| crystal | symmetry | functional | result |
|---|---|---|---|
| Al3Cr | I4/mmm | r2SCAN | magnetization M 0.00 Bohr magnetons per atom |
| AlGaCu2Se2S2 | C2 | HSE06 | formation energy from the elements -0.78 eV/atom |
| CrTiO4H | Pmc21 | r2SCAN+U | bulk modulus B0 133 GPa |
| W2SrO6 | C2/m | r2SCAN+U | Λ50 (r2SCAN+U phonon BTE, 300 K) 22.3 nm; r2SCAN+U BTE 4ph share of heat-carrying phonon scattering at T = 300 K 6.0 % |